Simulation summary

r2SCAN+rVV10 run on AlAs₄In₃ [P-43m, #215], titanium interstitial (Tiᵢ), alloy with ordered site occupancies finished: shortest Ti–As bond length, q = +4 = 2.49 Å, shortest Ti–As bond length, q = +3 = 2.54 Å, shortest Ti–As bond length, q = +2 = 2.56 Å, shortest Ti–Al bond length, q = +1 = 2.72 Å